Formula & Symmetry & System & Theory & Workfunction [eV] \\
\hline
intermetallic Mg$_2$NbPd$_3$(101) surface & P4/mmm, No. 123 & 8.5 Å slab & r²SCAN & 3.86 \\